r²SCAN gives the (321) surface of AgAl2 in I4/mcm a work function of 4.18 eV.
r²SCAN+rVV10 gives the (310) surface of Y4HfN5 in I4/m a work function of 1.83 eV.
r²SCAN predicts that the (10-10) surface plane of Hf$_2$PdAl$_3$ in P6$_3$/mmc, hexagonal has a work function of 3.89 eV.
r²SCAN predicts that the (201) surface plane of ZrTa$_3$C$_4$ in Cmmm, orthorhombic has a work function of 3.35 eV.
GGA-PBEsol predicts that the (10-14) surface of Nb7Ni6 in R-3m (no spin) has a work function of 4.11 eV.
r²SCAN gives the (10-11) surface plane of Ni$_2$PdSi$_4$ in R-3m, rhombohedral (without spin polarization) a work function of 4.87 eV.
r²SCAN gives the (0001) surface plane of TiV$_2$C$_2$ in R-3m, rhombohedral a work function of 4.65 eV.
r²SCAN gives the (201) surface plane of ScMnGe in Pnma, orthorhombic a work function of 3.74 eV.
r²SCAN gives the (103) surface plane of MgTiPt$_2$ in P4/mmm, tetragonal a work function of 4.22 eV.
r²SCAN predicts that the (30-1) surface of Pt2Ge5 in C2/c has a work function of 4.52 eV.
r²SCAN gives the (110) surface plane of HfVGe in I4/mmm, tetragonal a work function of 4.07 eV.
r²SCAN predicts that the (10-10) surface plane of NbSn in P6$_3$/mmc, hexagonal has a work function of 4.33 eV.